Computed values

Crystal & Case & Method & Remark & Result \\
\hline
P21/c Hf₀.₅Zr₀.₅O₂ & relaxed lattice parameters and positions (zero stress), one Hf₁₆Zr₁₆O₆₄ SQS, no configurational averaging & r2SCAN+rVV10 & - & angle between the a and c axes of the monoclinic cell (β) 99.2 °; volume per cation 34.63 Å^3 \\
α-cristobalite SiO2(101) with 4.9 single silanols per nm² & ordered monolayer of the silanetriol C11H27NO3Si (O-H* + R-Si(OH)3 → O-Si(OH)2R* + H2O, R = 11-aminoundecyl) & BEEF-vdW on rev-vdW-DF2 geometries & not checked against measurements; the silanes aren't cross-linked; a small difference, which magnifies errors & differential reaction energy per molecule from 2.45 to 4.90 molecules/nm² (negative = favorable) -0.8 eV \\
gas-phase negative ion formation via e⁻ + S₂Cl₂ → SSCl + Cl⁻ & parent molecule: disulfur dichloride & CCSD(T)//ωB97X-D3(BJ) & not checked against measurements & thermochemical threshold Eth(0 K) -1.43 eV \\
indium zinc oxide (amorphous, 1 In per 5 Zn) & Zn atom (neighbours O at 1.96, 2.00 and 2.01 Å; H at 1.70 Å; nearest metal Zn at 2.87 Å; 1.7 Å from the defect) at an O vacancy holding one H (charge +1; as H on metal; the missing O was bonded to 1 In and 4 Zn; nearest metals Zn at 1.8 Å, Zn at 2.2 Å, In at 2.2 Å, Zn at 2.6 Å and Zn at 2.7 Å) & r²SCAN & not checked against measurements; a learned potential made the glass; without the cell's charged background, about 0.2 eV higher per unit of positive charge; with the core hole its sign may differ & ΔEB(Zn 1s, initial state) with respect to the pristine-film Zn average 0.62 eV; initial-state ΔBE(Zn 1s) vs. the same atom without the defect -0.41 eV \\
aqueous cleavage of the Ti-N bond of Ti(OOH)(OH)2-NHTi(OH)3 (a cluster model of titanium nitride in peroxide) by H3PO4 & 3 additional explicit water molecules, 1 M etchant, pathway in which the metal first binds the incoming group & ωB97M-V/SMD//B3LYP-D4 & this method missed its lab check; includes the metal's uptake of water; the metal may hold too few waters; forms with a further bridge, which can be much lower, were left out & electronic energy of the post-reactive complex measured from the reactants at infinite separation -154.4 kJ mol⁻¹ \\
InGaZnO₄ in the amorphous state & Ga atom (neighbours O at 1.86, 1.87, 1.89, 1.92 and 2.13 Å; nearest metal Ga at 2.88 Å; 2.5 Å from the defect) at interstitial H (charge +1; as a hydroxyl; nearest metals Ga at 2.5 Å, In at 2.6 Å, In at 2.7 Å, In at 2.9 Å and Ga at 2.9 Å) & HSE06 on r2SCAN geometries & such values missed their lab check; a learned potential made the glass; includes a lasting rearrangement of the glass & C_Q(⁷¹Ga) 9.4 MHz; EFG asymmetry parameter η 0.29 \\
Al at the coincidence interface of Cu(001) with TiN(001) & one solute atom per 0.83 nm², matched at 13:9 surface cells, rotated by 33.7°, TiN strained by 1.5% and 1.5% & r²SCAN & this method missed its lab check; an idealized interface, with no sites tried inside the TiN & solute-induced change in the work of separation per solute atom in the Rice-Wang model, solute on the TiN side after fracture (negative = embrittling) 1.90 eV; ΔW_sep (solute on the TiN fracture surface) 0.37 J m-2 \\
amorphous HfO₂ surface bearing 6.7 OH groups per nm² & reaction Hf(NMe2)4 → HfC8H24N4(H)* (in which the surface's O-H bond parts, with what it took from the surface in brackets; Hf(NMe2)4 = tetrakis(dimethylamido)hafnium) at a full inhibitor layer of CF3COOH (bound by CF3COOH + OH* → C2O2F3* + H2O; 4.2 per nm²), less one molecule per cell,, cell footprint 1.19 nm² & HSE06-D3(BJ)//r2SCAN+rVV10 & not checked against measurements; from a constrained structure, not a true saddle; one patch of a glass that a learned potential made & apparent barrier (transition state vs. separated reactants) -0.56 eV; activation energy from the adsorbed state 0.31 eV; inhibitor-induced shift in transition-state energy (inhibited minus uninhibited surface, each at its best site) 1.91 eV \\
clean Cu(111) & MoO2Cl2 adsorbed on a full inhibitor layer of pyridine (bound by pyridine → C5H4N* + ½ H2; 4.7 per nm²), less one molecule per cell,, 10 Pa gas pressure, 1.48 nm² cell & transition-state theory on optB88-vdW//r2SCAN+rVV10 & not checked against measurements; the inhibitors move aside, over an unknown barrier; with estimated vibrations & log₁₀ of the equilibrium fractional surface coverage of the undissociated molecule at 400 °C, reactions excluded -4.2 \\
argutite (GeO₂) & N on the O site next to a missing O atom (N_O–v_O), charge -1, atom: N with 3 Ge at 1.80 to 1.85 Å, part of the defect & r2SCAN ΔSCF & such values missed their lab check & ΔEB(N 1s) relative to N_O (q = -1) 0.37 eV; initial-state contribution to the N 1s core-level shift relative to substitutional N on the O site in charge state -1 0.55 eV; core-hole screening contribution to the N 1s binding-energy shift with respect to substitutional N_O with charge -1 -0.18 eV \\
AlN(10-10) clean surface & reaction Si (adatom) + Al (top layer) → Si (top layer) + Al (adatom) (incorporation of an adatom), cell cross-section 1.23 nm² parallel to the surface & r2SCAN+rVV10 & - & ⟨r⟩ of the Si–host bonds with Si in the adatom position 2.22 angstrom; mean length of the bonds between silicon in the uppermost layer and neighbouring host atoms 2.04 angstrom \\
gas-phase reaction SeEt2 + H2O → SeEt(OH) + C2H6 & - & CCSD(T)//PBE0-D3(BJ) & not checked against measurements & enthalpy change of the reaction at 298 K 65.4 kJ mol⁻¹ \\